Simulation summary

A Ga atom (bonded to 6 O; to 5 O without the defect; 3.27 Å from the defect) at an O vacancy holding one H (charge -1; as H on metal; the missing O was bonded to 3 Ga; nearest metals Ga at 1.9 Å, Ga at 2.1 Å, Ga at 2.2 Å, Ga at 3.2 Å and Ga at 3.3 Å) in amorphous indium gallium oxide with an atomic In:Ga ratio of 1:5 was studied in HSE06 on r²SCAN geometries (remark: such values missed their lab check; a learned potential made the glass; metals trap two of the electrons, and in HSE06 such forms are almost never as stable as charge +1), where its quadrupole coupling C_Q of ⁷¹Ga equals -15.0 MHz.